{"compound": "Nb3Pb contact on 4H-SiC (000-1)", "method": "DFT-r2SCAN", "interface energy [J/m²]": 1.43}
{"compound": "NbAl3 contact on CdS (0001)", "method": "DFT-r2SCAN", "interface energy [J/m²]": 0.75}
{"compound": "Au contact on AlSb (001)", "method": "DFT-r2SCAN", "interface energy [J/m²]": -0.19}
{"compound": "Ni3Al on AlGaN2(10-10)", "method": "DFT-r2SCAN", "interface energy [J/m²]": 2.41}